DFT results

Formula, Symmetry, System, Theory, Remark, Result
TaNbAs2, Pc, -, PBEsol, -, V/N 17.1 Å^3/atom
V₃Zn₆Al₂Ga, C2/m, -1.5% biaxial strain parallel to (001), r2SCAN, -, lowest Γ-point phonon frequency excluding acoustic modes (imaginary reported as negative) 124.2 cm-1
body-centered tetragonal indium metal, -, -, PBEsol, "doubtful: the k-mesh, or the interpolation on it, may be too coarse", electronic density of states near the Fermi level (within about 0.2 eV) 0.432 states/eV per atom
MnPbF₆, P1̄, lattice fixed to that of MnSnF₆, HSE06, -, calculated band-gap energy 4.13 eV
calcium metavanadate, C2/m, +0.5% strain applied along the [001] axis, r2SCAN, doubtful: two programs disagree under PBEsol, V/N 14.2 Å^3/atom
CaLaIn₄, Imm2, -, r2SCAN, -, unit cell dimension a 4.812 Å; unit-cell edge length b 7.658 Å; unit cell dimension c 9.091 Å; density 6.327 g/cm³; avg. NN distance r_NN 3.085 Å; shortest Ca–X distance (X in the first shell) 3.431 Å
ScIn₂S₄Br, C2/m, lattice fixed to that of ScBi₂S₄Br, r2SCAN, without LO-TO splitting, top zone-centre optical mode 289 cm-1
TiHfTaGe₆, P2, P = 4.5 GPa, r2SCAN, -, lowest Γ-point phonon frequency excluding acoustic modes (imaginary reported as negative) 87.00 cm-1
Sn₂Ge₃S₂Te₃, Cm, -1% strain applied along the [100] axis, HSE06, -, V/N 26.7 Å^3/atom
MgPt₆Al, P4/mmm, -, PBEsol, -, resistivity ρ at 300 K 17.3 μΩ·cm
Ba₂BO₃Cl, P3̄m1, -, HISS+SOC, -, VRH shear modulus G 24.36 GPa; E_Hill 63.56 GPa; elastic stiffness coefficient c11 112.9 GPa; elastic stiffness coefficient c12 46.59 GPa; elastic stiffness coefficient c13 27.89 GPa; elastic stiffness coefficient c33 74.56 GPa
Na₂Li₃InO₄, C2, -, PBEsol, -, ⟨ε_∞⟩ 3.647; direction-averaged n(0) 1.910
Sr₂Ag, Pnnm, -, HSE06, -, V/N 45.0 Å^3/atom
Sc2ZrN, Immm, -, r2SCAN, -, V/N 18.3 Å^3/atom
AgCuCdSnSe₄, I4̄, -, r2SCAN, -, lowest Γ-point phonon frequency excluding acoustic modes (imaginary reported as negative) 35.05 cm-1
Hf2Sn, Cmmm, -, r2SCAN, -, unit cell dimension a 4.473 Å; unit-cell edge length b 14.16 Å; unit cell dimension c 4.074 Å; density 12.24 g/cm³; avg. NN distance r_NN 3.015 Å
Sc₂SSe₂, Immm, -, PBEsol, -, ΔE_f -1.79 eV atom⁻¹
Ag₂HgGeTe₄, I4̄2m, -, N12, -, V/N 31.8 Å^3/atom
Au₂InSn, I4̄m2, -, HSE06, -, calculated band-gap energy 0.00 eV
Ca₂MgNP, P4/mmm, -, PET-OMat-S (machine-learned potential), -, ΔE_f -0.95 eV atom⁻¹
Ti₂WPd, Immm, -, r2SCAN, -, unit cell dimension a 4.438 Å; unit-cell edge length b 4.441 Å; unit cell dimension c 6.280 Å; density 10.36 g/cm³; avg. NN distance r_NN 2.718 Å; Pd–neighbour distance averaged over the 8 closest atoms 2.719 Å
Sr₂Mn₂OTe₂F₂, I4/mmm, -, HISS, -, V/N 20.4 Å^3/atom
C2ClNO, P-1, at 1.5 GPa, HSE06+D3(BJ), -, calculated lowest direct bandgap 4.832 eV
Mo₃S₃Se₂Te, P3m1, +0.8% strain applied along the [11̄00] axis, PET-OMAD-S+D3(BJ) (machine-learned potential), without LO-TO splitting, top zone-centre optical mode 440 cm-1